Simulation summary

DFT-PBEsol predicts that CdSO4 (cadmium sulfate) (Cmcm, orthorhombic) (on the lattice of MgSO4) has a calculated bandgap of 3.81 eV. r²SCANh gives HgMg3S3Te (Pmm2, orthorhombic) a calculated bandgap of 1.67 eV. DFT-PBEsol gives Cu2InLaO4 (P-3m1, trigonal) (+3% biaxial strain in the (0001) plane) (remark: doubtful: the gap is so narrow that the bands may be crossed or inverted) a calculated bandgap of 0.09 eV. r²SCAN+D3(BJ) gives zinc-blende ZnSe (F-43m) (-1% biaxial strain in the (110) plane) a calculated bandgap of 1.88 eV. In experiments on unstrained ZnSe (zincblende, F-43m), the band gap is 2.7 eV (298 K). hybrid DFT (HSE06) gives LiSbF6 (lithium hexafluoroantimonate) (Fm-3m, cubic) a calculated bandgap of 7.58 eV. DSH+SOC gives AlIn2N4Sc (I4/mmm, tetragonal) (at 8 GPa) a calculated bandgap of 2.58 eV. HSE12s predicts that RuIrO4 (Cmmm) has a calculated bandgap of 0.00 eV. SCAN+rVV10 predicts that GeSn2 (P3m1, trigonal) has a calculated bandgap of 0.00 eV. DFT (r2SCAN) gives Au2KNaS2 (Amm2, orthorhombic) a calculated bandgap of 2.23 eV. hybrid DFT (HSE06) predicts that IrW (Cmmm, orthorhombic) has a calculated bandgap of 0.00 eV. DFT-PBEsol gives CFO3Tl3 (P63/m, hexagonal) a calculated bandgap of 2.45 eV. hybrid DFT (HSE06) gives As4In5Sb (I-4, tetragonal) a calculated bandgap of 0.31 eV. DFT (r2SCAN) predicts that elpasolite Cl6Cs2KSc has a calculated bandgap of 4.57 eV. hybrid DFT (HSE06) predicts that AgGaMg2Se4 (I-42m, tetragonal) has a calculated bandgap of 2.49 eV. hybrid DFT (HSE06) gives Cs3RbS2 (P-4m2, tetragonal) a calculated bandgap of 2.80 eV. B1WC gives PbO (lead(II) oxide) (Imm2, orthorhombic) (+1.6% biaxial strain in the (001) plane, other dimensions held) a calculated bandgap of 2.13 eV. When unstrained PbO (phase not stated) is measured, the band gap is 2.0 eV (indirect).